Calculated properties

formula	space group	case	functional	remark	result
BaSr₂O	Fd-3m	K at the Sr position, on 1 of 16 sublattice sites	MS-PBEl	doubtful: the moment doesn't fit the electron count, so bands are partly filled on this k-mesh	calculated energy gap between occupied and unoccupied states 0.000 eV
hexagonal WO₃	P6/mmm	Ag at the W position, on 1 of 6 sublattice sites	DFT (r2SCAN)	doubtful: the moment doesn't fit the electron count, so bands are partly filled on this k-mesh	calculated energy gap between occupied and unoccupied states 0.000 eV
In₄AlP₂As₃	Cm	Hg at the In position (site 2 of 4), on 1 of 12 sublattice sites	HSEsol	-	calculated energy gap between occupied and unoccupied states 0.000 eV
As2Te3	-	Cl substituting for Te (3-fold site) in a sheet, 8.33% Cl	hybrid DFT (HSE06)	-	calculated energy gap between occupied and unoccupied states 0.000 eV
NbOBrI₂	C2	neutral Br-site vacancy, periodic cell with 30 atoms	PBE0	-	calculated energy gap between occupied and unoccupied states 1.117 eV; net μ_spin per cell 1 μ_B
In₄Al₃As₄Sb₃	Cm	neutral In-site vacancy (next to 3 As and 1 Sb), periodic cell with 42 atoms	DFT (r2SCAN)	-	calculated energy gap between occupied and unoccupied states 0.000 eV
MgHgZnS₃	P3m1	Ag at the Hg position (site 2 of 2), on 1 of 6 sublattice sites	r2SCAN0	-	calculated energy gap between occupied and unoccupied states 0.000 eV
InAsS	P2₁/m	Si at the In position, on 1 of 8 sublattice sites	DFT (LDA)	-	calculated energy gap between occupied and unoccupied states 0.000 eV
Hf₂TiVO₈	Pmmm	-	N12-SX	-	calculated energy gap between occupied and unoccupied states 2.538 eV; highest spin moment of any atom 0.966 μ_B
CuFeBr3I	P1	S substituting for Br (site 2 of 3), 1 in 12	r2SCANh	-	calculated energy gap between occupied and unoccupied states 0.875 eV; net μ_spin per cell 1 μ_B; highest spin moment of any atom 3.888 μ_B
InGa₂PAs₂	P3m1	neutral In-site vacancy (site 1 of 2), periodic cell with 36 atoms	SCAN+rVV10	-	calculated energy gap between occupied and unoccupied states 0.000 eV
hexagonal WSi2	P6222	Cu substituting for Si, 1 in 18	DFT (r2SCAN)	-	calculated energy gap between occupied and unoccupied states 0.000 eV